Formula	Case	Functional	Remark	E_vac − E_CBM [eV]
MnCl2 (manganese chloride)	2D slab	HSE	-	3.24
InI3 (indium iodide)	2D slab	r²SCAN	-	4.46
Hf2Se3S	sheet, -0.8% uniaxial strain along a shortest lattice vector	GGA-PBEsol	-	5.13
AlN (aluminum nitride)	2D slab	GGA-PBE	-	2.42
Bi2AlSbTe6	2D slab	GGA-PBE	doubtful	4.14
Bi2Te2Se	sheet	r²SCAN	-	4.55
BiSb5Se9	sheet, +2.4% uniaxial strain in its plane, at right angles to a shortest lattice vector	GGA-PBEsol	-	5.10
WCrO6 (tungsten chromium oxide)	2D slab, in the WMoO6 lattice	GGA-PBEsol	doubtful	8.13
Ga2SeS	sheet	r2SCAN+D3(BJ)	doubtful	3.67
BiSbSe3	sheet	HSE06@PBE	-	4.68
Bi4S3Te3	2D slab, uniaxially strained in-plane by +1%, normal to a shortest lattice vector	DFT-LDA	doubtful	4.61
WTe2 (tungsten telluride)	2D slab	LAK	-	3.60
MoO3	sheet, -1.5% biaxial strain in its plane	GGA-PBEsol	-	7.00
As2Se3	sheet, -1.6% uniaxial strain along a shortest lattice vector	GGA-PBEsol	-	3.83
CoCl2	sheet	r²SCAN	-	5.42
InSb3Se3Te3	sheet	GGA-PBEsol	doubtful	4.85
In2SeS	2D slab	WC	-	4.43
GaTe	sheet, -2.4% biaxial strain in its plane	HSE06@PBE	-	3.39
Sc2SeTe2	2D slab	GGA-PBE	-	4.89
Sn2GeMgO4	2D slab	GGA-PBEsol	doubtful	2.14
CdI2 (cadmium iodide)	2D slab, both in-plane lattice constants changed by -2%	DFT-LDA	-	3.94
HfPtSSe3	2D slab, both in-plane lattice constants changed by +3%	GGA-PBE	doubtful	4.84
MnBr2 (manganese bromide)	2D slab, both in-plane lattice constants changed by +0.5%	GGA-PBEsol	-	4.46
MnPS3	2D slab, in the MnPSe3 lattice	HSE	-	4.37